{"compound": "As2Cu4Sc", "space_group": "P4_2/mnm", "method": "r2SCAN meta-GGA", "ρ_calc [g/cc]": 7.37, "energy relative to competing phases [meV atom⁻¹]": 53, "E_coh per atom [eV/atom]": 4.02, "electronic DOS g(E_F) [per eV per atom]": 0.27}
{"compound": "ZrSe", "space_group": "I41md", "method": "r2SCAN meta-GGA", "ρ_calc [g/cc]": 7.02, "energy relative to competing phases [meV atom⁻¹]": 18, "E_coh per atom [eV/atom]": 5.65, "electronic DOS g(E_F) [per eV per atom]": 0.01}
{"compound": "L12 uranium trialuminide", "method": "r2SCAN meta-GGA", "ρ_calc [g/cc]": 6.72, "energy relative to competing phases [meV atom⁻¹]": -36, "E_coh per atom [eV/atom]": 4.34, "electronic DOS g(E_F) [per eV per atom]": 0.50, "lab value": "density 6.7 g/cm³ (293 K)"}
{"compound": "β-NaFeO2-type magnesium tin nitride", "method": "r2SCAN meta-GGA", "ρ_calc [g/cc]": 5.10, "energy relative to competing phases [meV atom⁻¹]": -111, "E_coh per atom [eV/atom]": 4.14}
{"compound": "Ag2CsTe2", "space_group": "I4/mmm", "method": "r2SCAN meta-GGA", "ρ_calc [g/cc]": 6.10, "energy relative to competing phases [meV atom⁻¹]": 32, "electronic DOS g(E_F) [per eV per atom]": 0.46}
{"compound": "Hf3Si2N6", "space_group": "R-3m", "method": "r2SCAN meta-GGA", "ρ_calc [g/cc]": 9.56, "energy relative to competing phases [meV atom⁻¹]": 162, "E_coh per atom [eV/atom]": 6.68, "electronic DOS g(E_F) [per eV per atom]": 0.17}
{"compound": "B2ReV2", "space_group": "Pmmn", "method": "r2SCAN meta-GGA", "ρ_calc [g/cc]": 10.17, "energy relative to competing phases [meV atom⁻¹]": 23, "E_coh per atom [eV/atom]": 6.54, "electronic DOS g(E_F) [per eV per atom]": 0.46}
{"compound": "KNi2O4", "space_group": "R-3m", "method": "r²SCAN+U", "ρ_calc [g/cc]": 4.19}
{"compound": "Au2CsK", "space_group": "Pmmn", "method": "r²SCAN+rVV10", "ρ_calc [g/cc]": 6.80, "energy relative to competing phases [meV atom⁻¹]": 16, "E_coh per atom [eV/atom]": 2.62}
{"compound": "Br4CsTb", "space_group": "P-1", "method": "r²SCAN+rVV10", "ρ_calc [g/cc]": 4.89, "energy relative to competing phases [meV atom⁻¹]": 32}
{"compound": "K3Po3Sn", "space_group": "P2_1/c", "method": "r²SCAN+rVV10", "ρ_calc [g/cc]": 4.89, "energy relative to competing phases [meV atom⁻¹]": -39, "E_coh per atom [eV/atom]": 2.76}
{"compound": "Ba3O5", "space_group": "I4/mmm", "method": "r2SCAN meta-GGA", "ρ_calc [g/cc]": 5.64, "E_coh per atom [eV/atom]": 4.77}
{"compound": "RaSiN2", "space_group": "Cmce", "method": "r²SCAN+D4", "ρ_calc [g/cc]": 7.32, "energy relative to competing phases [meV atom⁻¹]": -149}
{"compound": "La3Ni", "space_group": "Cmcm", "system": "no spin", "method": "r2SCAN meta-GGA", "ρ_calc [g/cc]": 6.52, "E_coh per atom [eV/atom]": 4.25, "electronic DOS g(E_F) [per eV per atom]": 1.381}
{"compound": "AsPPd", "space_group": "Pbcn", "method": "r2SCAN meta-GGA", "ρ_calc [g/cc]": 6.60, "energy relative to competing phases [meV atom⁻¹]": 98, "E_coh per atom [eV/atom]": 3.77, "electronic DOS g(E_F) [per eV per atom]": 0.21}
{"compound": "Bi4AuTe3", "space_group": "R-3m", "method": "r²SCAN+D4", "ρ_calc [g/cc]": 8.95, "energy relative to competing phases [meV atom⁻¹]": 48, "electronic DOS g(E_F) [per eV per atom]": 0.22}
{"compound": "CsNa3In4Te8", "space_group": "P4/mcc", "method": "r²SCAN+rVV10", "ρ_calc [g/cc]": 5.33, "energy relative to competing phases [meV atom⁻¹]": 8, "E_coh per atom [eV/atom]": 2.94}
{"compound": "Li2CuVO4", "space_group": "Pmn21", "method": "r2SCAN meta-GGA", "ρ_calc [g/cc]": 3.70, "energy relative to competing phases [meV atom⁻¹]": 13, "E_coh per atom [eV/atom]": 5.03}
{"compound": "CuF48Fe7Zr8", "space_group": "C2/m", "method": "r²SCAN+U", "ρ_calc [g/cc]": 3.37, "energy relative to competing phases [meV atom⁻¹]": 29}
{"compound": "GePt3", "space_group": "Imma", "method": "r2SCAN meta-GGA", "ρ_calc [g/cc]": 17.79, "energy relative to competing phases [meV atom⁻¹]": 9, "E_coh per atom [eV/atom]": 5.54, "electronic DOS g(E_F) [per eV per atom]": 0.19}
{"compound": "(As4S6)(S8)3", "space_group": "R3", "method": "r²SCAN+rVV10", "ρ_calc [g/cc]": 2.23, "energy relative to competing phases [meV atom⁻¹]": 38, "E_coh per atom [eV/atom]": 3.09}
{"compound": "K2Pt3S4", "space_group": "Fmmm", "method": "r2SCAN meta-GGA", "ρ_calc [g/cc]": 6.09, "energy relative to competing phases [meV atom⁻¹]": 36, "E_coh per atom [eV/atom]": 4.23}
{"compound": "Pt10Ag7GaB2", "space_group": "Cm", "method": "r2SCAN meta-GGA", "ρ_calc [g/cc]": 15.27, "energy relative to competing phases [meV atom⁻¹]": 97, "E_coh per atom [eV/atom]": 4.74, "electronic DOS g(E_F) [per eV per atom]": 0.37}
{"compound": "AlO3Ti6", "space_group": "P6_3/mmc", "method": "DFT (PBEsol)", "ρ_calc [g/cc]": 4.93, "electronic DOS g(E_F) [per eV per atom]": 0.30}